shorted thin-film capacitor of wurtzite-structured Al0.67Sc0.33N(0001) with Ti-terminated TiN(111) as top and bottom electrodes, 8 cation planes thick, ordered alloy with zigzag chains of the rarer cation, rock-salt TiN strained to fit the film, single domain, with 1/3 F added for each outermost cation at its top interface, polarized away from the top interface, at the interface that the polarization points toward by r²SCAN+rVV10 (remark: not checked against measurements; the electrode is strained by up to 5.6%; an interface reacted) -> areal density of Sc(film)–Ti(electrode) contacts 25.3 per nm², d_min(Sc_film–Ti_electrode) 2.78 angstrom, interatomic distance averaged over Sc(film)···Ti(electrode) contacts 3.69 angstrom, areal density of Al(film)–Ti(electrode) contacts 21.7 per nm², d_min(Al_film–Ti_electrode) 3.01 angstrom, interatomic distance averaged over Al(film)···Ti(electrode) contacts 3.03 angstrom
α-alumina (R-3c), ruthenium in an interstitial position, charge +1, spin 1/2, about Ci symmetry, nucleus: Al with 6 O at 1.82 to 1.99 Å, 3.73 Å from the atom with the most spin, mean of 2 alike by DFT-HSE06 -> aluminum-27 nuclear quadrupole coupling eQV_zz/h -5.58 MHz, quadrupole asymmetry parameter 0.44, net spin within the atom's Voronoi cell 0.003 electrons, s-projected spin magnetization within the atom's PAW sphere 0.001 electrons, p-orbital spin population in the atom's PAW sphere 0.001 electrons, integrated d spin density inside the atomic PAW sphere 0.001 electrons
aluminum nitride, tungsten-on-aluminum substitution, charge +2, spin 1/2, about Cs symmetry, nucleus: Al with 4 N at 1.86 to 1.94 Å, 3.08 Å from the atom with the most spin by r²SCAN on HSE06 geometries (remark: the isotropic part lacks core polarization) -> isotropic hyperfine parameter a for ²⁷Al 41.9 MHz, ²⁷Al anisotropic hyperfine constant b (A∥ = a + 2b) 2.30 MHz
bixbyite indium oxide (Ia-3), zinc-on-indium substitution, In sublattice position coordinated by 6 O atoms, mean separation 2.19 Å, total spin magnetization 2 μB (charge state +1), 1 μB (charge state 0) by DD-r²SCAN (remark: the same atoms are lower as another defect) -> charge-state transition level (+1/0) referenced to the VBM 1.06 eV, charge-state transition level (+1/0) under the CBM 2.45 eV